Calculated properties

formula; space group; system; functional; remark; engineering shear strain γ at the ideal shear strength [%]
GaN; P6₃mc; wurtzite-type, sheared along [0001] on (112̄0) with the remaining stresses relaxed to zero; r2SCAN; "not checked against measurements; in r2SCAN an instability sets in before the peak"; 36.8